DFT results

## CH3O(a) → CH3(a) + O(a) on the Cu(111) facet
RPBE//rev-vdW-DF2 results
remark: not checked against measurements
ΔrE for separately adsorbed species: 0.72 eV

## reaction Rh(C2H4)2(acac)* + O* → Rh(CH3C(O)CHC(CH2)O)(C2H4)2* + OH* on Rh(111), acac: acetylacetonate
r2SCAN+rVV10//rev-vdW-DF2 results
remark: this method puts whole depositions too far uphill; the slab's lower magnetic state isn't used
ΔrE for separately adsorbed species: -0.13 eV

## hydroxylated m-ZrO2(-111) with 4.5 bridging OH/nm², reaction Hf(OtBu)4 → Hf(OtBu)3* + OtBu* (Hf(OtBu)4 = tetrakis(tert-butoxo)hafnium), 1.33 nm² of surface per supercell
HSE06-D3(BJ)//r2SCAN+rVV10 results
remark: not checked against measurements
ΔEr for forming the adsorbed products from the non-interacting reactants: -2.15 eV

## the reaction Ru(EtCp)* → Ru(cyclo[C(CHCH3)CHCHCHCH])* + H* on Ru(0001)
RPBE//rev-vdW-DF2 results
remark: this method puts whole depositions too far uphill
ΔrE for separately adsorbed species: 0.87 eV

## Si0.5Ge0.5(100)-(2×1) slab with every dimer atom bonded to a single F, etch step (*Si)SiF3 + F(g) → *Si• + SiF4(g) (F• breaking the last Si-Si back bond; once the site has reacted with 2 F2), starting bonds around one Si of the site, in Å: r(Si–F) = 1.56, 1.59 and 1.60, r(Si–Si) = 2.34, lateral cell area 1.22 nm²
RPBE//r2SCAN+rVV10 results
remark: not checked against measurements; its electronic state is in doubt; one random arrangement of the alloy
final-state energy before desorption, relative to the separated reactants: -4.72 eV
energy change on desorption of the gaseous product: -0.21 eV

## decomposition of adsorbed Al(CH3CH(CH2)CH3)Br2 to adsorbed AlBr2 and CH3CH(CH2)CH3 fragments on the Al-terminated (110) surface of γ-TiAl
rev-vdW-DF2 results
remark: this method puts whole depositions too far uphill
ΔrE for separately adsorbed species: 0.27 eV

## amorphous SiO2 with 4.1 Si-CH3 per nm², reaction Mo(CO)6 → MoC6O6(CH3)* (in which the surface's Si-C bond parts, with what it took from the surface in brackets), 1.45 nm² cell
r2SCAN+rVV10 results
remark: not checked against measurements; may include the release of crowding strain; one patch of a glass that a learned potential made; the slab may have a lower form
ΔEr for forming the adsorbed products from the non-interacting reactants: 0.04 eV

## hydrogenated amorphous silicon carbide (SiC:H) with 42% H (modelled as Si40C44H60), reaction Si-C + HF → Si-F + H-C of one molecule with one Si-C bond, at one 1.92 Å bond picked as typical, with the attacked Si bonded to 4 C, and the leaving C to 2 H and 2 Si at angles of 103°, 109° and 120° to the bond
r2SCAN+rVV10 results
remark: this method missed its lab check on reaction energies; the glass is a bond-switching model
energy change on reaction, starting from the free gas and the gas-free glass (negative when favoured): -0.16 eV

## hydroxylated (0001) surface of hexagonal La2O3 with 10.0 OH groups per nm², reaction OH* + aniline → NHPh* + H2O, 1.20 nm² of surface per supercell
HSE06-D3(BJ)//r2SCAN+rVV10 results
remark: not checked against measurements; the slab has a lower form; the surface has many forms, and lower ones may exist
ΔEr for forming the adsorbed products from the non-interacting reactants: -0.95 eV
reaction energy including product desorption, relative to the separated reactants: 0.39 eV
gaseous product desorption energy: 1.35 eV

## Al(CH3)2* + WCl5* → Al(CH3)2Cl* + WCl4* on W(110)
RPBE//rev-vdW-DF2 results
remark: this method puts whole depositions too far uphill
ΔrE for separately adsorbed species: -0.43 eV

## *SiFN(CH3)2 → *SiN(CH3)2 + *F on TaSi2(10-12) (Si-terminated)
r2SCAN+rVV10//rev-vdW-DF2 results
remark: not checked against measurements
ΔrE for separately adsorbed species: 0.30 eV

## N(CH3)2 ligand detachment from Ti(N(CH3)2)(NH3)* to give Ti(NH3)* and N(CH3)2* on the N/Ti termination of TiN(100)
optB88-vdW//rev-vdW-DF2 results
remark: this method puts whole depositions too far uphill
ΔrE for separately adsorbed species: 1.31 eV

## decomposition of adsorbed Al(CH3)ClI to adsorbed AlClI and adsorbed CH3 on Al-terminated θ-CuAl2(001)
RPBE//rev-vdW-DF2 results
remark: this method puts whole depositions too far uphill
ΔrE for separately adsorbed species: 0.16 eV

## reaction Ti(cyclo[CCHCHCHCH])Cl3* → TiCl3* + cyclo[CCHCHCHCH]* on Si-terminated TiSi(210) (axes b < c < a)
RPBE//rev-vdW-DF2 results
remark: this method puts whole depositions too far uphill; a bond is so stretched that an adsorbate may be little more than its pieces
ΔrE for separately adsorbed species: -0.30 eV

## bond-breaking step that turns adsorbed CH3O into adsorbed HCHO plus hydrogen adatom on Al/Ni-terminated NiAl(110)
optB88-vdW//rev-vdW-DF2 results
remark: not checked against measurements
ΔrE for separately adsorbed species: 0.67 eV

## reaction cyclo[C(CHC)CCCHCH]* → cyclo[CCCCHCH]* + CHC* on Al-terminated RuAl(100)
r2SCAN+rVV10//rev-vdW-DF2 results
remark: not checked against measurements
ΔrE for separately adsorbed species: 1.38 eV

## CH3NH2(ads) → CH3(ads) + NH2(ads) on mixed-terminated (Ni/Si) NiSi(111)
optB88-vdW//rev-vdW-DF2 results
remark: not checked against measurements
ΔrE for separately adsorbed species: -1.15 eV

## bare Mo(110) surface, reaction BuPO3H2 → C4H10O3P* + H* (by C-H scission; BuPO3H2 = butylphosphonic acid), 1.12 nm² of surface per supercell
r2SCAN+rVV10 results
remark: not checked against measurements
reaction energy to the adsorbed products relative to the separated reactants (annealed surface): -2.58 eV

## bare Co(0001) surface, reaction Ru(tmm)(CO)3 → C7H5O3Ru* + H* (by C-H scission; Ru(tmm)(CO)3 = tricarbonyl(trimethylenemethane)ruthenium) at a full inhibitor layer of butanethiol (bound by BuSH → C4H9S* + ½ H2; 6.1 per nm²), less one molecule per cell,, 1.47 nm² of surface per supercell
optB88-vdW//r2SCAN+rVV10 results
remark: not checked against measurements
ΔEr for forming the adsorbed products from the non-interacting reactants: 0.91 eV

## AlN(0001), with NH2 on three in four of the top Al atoms and NH3 on the rest, reaction N-H* + Mo(NtBu)2(NMe2)2 → N-Mo(NtBu)2(NMe2)* + HNMe2 (Mo(NtBu)2(NMe2)2 = bis(tert-butylimido)bis(dimethylamido)molybdenum), 1.00 nm² cell
r2SCAN+rVV10 results
remark: not checked against measurements; the polar slab has an unscreened field
reaction energy including product desorption, relative to the separated reactants: -0.57 eV

## otherwise hydrogen-covered 4H-SiC(11-20), reaction CH3* + H* → CH4(g) (recombinative desorption) at two bonded surface atoms (Si-CH3 and C-H), slab model with a 1.07 nm² lateral cell
ωB97M-V//r2SCAN+rVV10 results
remark: not checked against measurements
ΔE to the non-interacting products (reaction energy): 2.88 eV
ΔE_rxn (adsorbed products, before desorption): 2.65 eV
ΔE_des of the gaseous product: 0.23 eV

## clean (-111)-oriented slab of monoclinic HfO2, ligand transfer O* + PCl3 → O-PCl2* + Cl*, which hands Cl to a top Hf atom (originally bonded to 6 O), periodic surface cell, 1.31 nm² in area
HSE06-D3(BJ)//r2SCAN+rVV10 results
remark: not checked against measurements; the ligand ends on another atom
energy of reaction, separated reactants to product: -3.05 eV
ΔE (separated reactants → product, best site): -3.15 eV

## reaction Ni(iPr-dad)* → Ni* + iPr-dad* on Si-terminated NiSi2(111), iPr-dad: 1,4-diisopropyl-1,4-diazabutadiene
r2SCAN+rVV10//rev-vdW-DF2 results
remark: this method puts whole depositions too far uphill
ΔrE for separately adsorbed species: -0.31 eV

## Rh(C2H4)(PF3)2(ads) → Rh(PF3)2(ads) + C2H4(ads) on mixed-terminated (Al/Rh) RhAl(110)
optB88-vdW//rev-vdW-DF2 results
remark: this method puts whole depositions too far uphill
ΔrE for separately adsorbed species: -0.54 eV